First-principles data

Formula; Symmetry; System; Method; Remark; Result
freestanding (100)-oriented antipolar Pbca HfO2 thin film with a thickness of 6 cation layers; -; indexing cell: 10.0 × 5.2 × 5.0 Å, adsorbates: none; LDA on r2SCAN+rVV10 geometries; "not checked against measurements; it may have no barrier to the lower form; only metastable"; "surface energy (mean of both faces) 2.17 J/m^2; energy with respect to the bulk monoclinic (P21/c) phase 622.0 meV per cation; abs(E_vac(top face) − E_vac(bottom face)) 0.00 eV"
AlN; -; Mg–vacancy defect pair (Mg_Al–V_Al), spin-polarized, total moment 3 μB at charge state -1 and 2 μB at charge state -2; HSE; "the spin is unsure; the pair isn't bound at some charges; such values missed their lab check"; "0 K emission peak width (FWHM) for capture of a CBM electron by the -1 charge state 0.49 eV; emission linewidth at 0 K for hole capture by the -2 charge state 0.50 eV"
aqueous cleavage of the Ge-O bond of Ge(GeH3)3-OH (a cluster model of germanium) by water; -; microsolvated by 3 additional waters, in pure water, associative channel; ωB97M-V/SMD//B3LYP-D4; "this method missed its lab check; in ωB97M-V/SMD it lies below a neighboring minimum, so is no barrier from that side"; "free energy of TS1 with respect to the isolated reactants at 25 °C (Ge–O formation with 2 H transfers) 104.7 kJ/mol; ΔG(TS2, Ge–O cleavage + 2 H transfers) vs. separated reactants at 25 °C 104.0 kJ/mol"
a-InGaZnO4; -; reaction Ga-O + HBr → Ga-Br + H-O of one molecule with one Ga-O bond, scission of one typical 1.84 Å bond, first shell of attacked Ga: 4 O, of departing O: 2 Ga + 1 Zn, O-centered angles involving this bond 115° and 122°; PBE0-D3(BJ) on r2SCAN+rVV10 geometries; "a learned potential made the glass; the molecule splits at another bond first; the attacked bond doesn't fully break"; computed supercell band gap at Γ in the product state 3.26 eV
amorphous indium gallium oxide with an atomic In:Ga ratio of 3:1; -; O atom (neighbours Ga at 1.94 Å (which has 5 O), In at 2.05 Å (6 O), In at 2.09 Å (6 O)), undefected host, quenched structure no. 7, broadening width 1 eV, energies corrected to reproduce the experimental peak in ZnO; r2SCAN with a full core hole; "not checked against measurements; a learned potential made the glass"; "absolute height of the 1st of 3 peaks in the oxygen K-edge absorption spectrum 0.91 Mb; absolute height of the 2nd of 3 peaks in the oxygen K-edge absorption spectrum 0.63 Mb; absolute height of the 3rd of 3 oxygen K-edge absorption peaks 1.01 Mb"
OH-terminated α-cristobalite SiO2(101) with 4.9 single Si-OH groups per nm²; -; "band of the Ta-O stretch of OH bonded to Ta (the lower in wavenumber of 2 such; one mode per cell) at the reacting site before the step Ta-O-H* + HfCl4 → Ta-O-HfCl3* + HCl (earlier: TaCl5 binds at O-H and loses Cl as HCl, then H2O replaces the grafted group's Cl with OH, releasing HCl (four times)), supercell cross-section 1.6 nm²"; rev-vdW-DF2; such values missed their lab check in r2SCAN+rVV10; harmonic wavenumber 581 cm⁻¹
N_O defect near the polar-face SiO2/4H-SiC interface; -; 0.9 Å into a-SiO2 from interface 1, SiO2/4H-SiC(0001) (Si face), 2 Si neighbors; HSE; one site in one model; "net spin magnetic moment in charge state 0 1 Bohr magnetons; d_min of the N atom (bond to Si, q = 0) 1.691 Å; intrinsic atomic orbital (IAO) partial charge of N in charge state 0 -0.78 e; Hirshfeld spin on the main spin-bearing atom, N, q = 0 0.72 Bohr magnetons"
hydroxylated β-Ga2O3(010) with 5.8 terminal OH nm⁻² plus 5.8 bridging OH nm⁻²; -; reaction O-H* + Sn(NMe2)4 → O-Sn(NMe2)3* + HNMe2 (first ligand exchange), slab area 1.37 nm² per cell; RPBE//r2SCAN+rVV10; "r2SCAN+rVV10 missed its lab check on barriers; a lower path may exist"; "intrinsic activation energy (adsorbed state to transition state) -0.20 eV; E(TS) − E(separated reactants) 1.00 eV; reverse energy barrier from the product state before desorption 0.33 eV"
cubic Y2O3; Ia-3; Al on Y's site next to interstitial H, charge +2, spin 1/2, on the Y site with 6 O at a mean 2.28 Å, about C1 symmetry, nucleus: Y with 6 O at 2.19 to 2.41 Å, 2.32 Å from the atom with the most spin; HSE; -; "local spin population from Voronoi analysis -0.005 electrons; s-projected spin magnetization within the atom's PAW sphere -0.001 electrons; p-projected spin magnetization within the atom's PAW sphere -0.004 electrons; d-orbital spin population in the atom's PAW sphere -0.007 electrons; f-electron spin density integrated over the atomic PAW sphere 0.001 electrons"
Si; -; Bi–C defect pair (Bi_Si–C_Si), charge 0, spin 1/2, about C3v symmetry, nucleus: Si with 4 Si at 2.33 to 2.36 Å, 6.46 Å from the atom with the most spin, mean of 3 alike; HSE; the isotropic part lacks core polarization; "²⁹Si isotropic hyperfine coupling constant -3.88 MHz; anisotropic ²⁹Si hyperfine constant b (A∥ = a + 2b) -0.81 MHz"
zinc-blende Ge0.5Si0.5; -; Au dopant on a Ge site (Au_Ge), modeled as ordered, q = +1 defects at 1E20/cm³, no phonon scattering by electrons or holes; PBEsol (partly with r2SCAN force constants) + T-matrix and Boltzmann transport; "the same calculation in r2SCAN missed its lab check on dopants that give free carriers; rough, as its electronic state depends on the k-points; the real, disordered material conducts heat much less well; the force constants are rough"; "mode-averaged phonon scattering rate at 0.5 THz due solely to defect-induced mass disorder 0.038 ns⁻¹; mode-averaged phonon scattering rate at 1 THz due solely to defect-induced mass disorder 0.87 ns⁻¹; mode-averaged phonon scattering rate at 1.5 THz due solely to defect-induced mass disorder 11 ns⁻¹; mode-averaged phonon scattering rate at 2 THz due solely to defect-induced mass disorder 150 ns⁻¹; mode-averaged phonon scattering rate at 3 THz due solely to defect-induced mass disorder 32 ns⁻¹; mode-averaged phonon scattering rate at 4 THz due solely to defect-induced mass disorder 33 ns⁻¹"
added carbon atom in amorphous Ta36Si14N50; -; one supercell, lowest-energy site, Ta at 2.03, 2.21, 2.25, 2.39 and 2.58 Å; r²SCAN; "a most stable site has a host atom moved to another place, and a lower one may have been missed; a learned potential made the glass"; "q_Bader(C) -1.66 e; approximate partial atomic volume of carbon 12.9 Å^3; Δr_max over all host atoms (found for N) 3.00 Å"